DFT results

HSE06 hybrid DFT run on trigonal CGe4Si in P3m1, #156, at 6 GPa finished: theoretical bandgap energy = 0.00 eV
vdW-DF-cx run on orthorhombic AgKRbSb in Ama2, #40 finished: formation energy = -0.43 eV/atom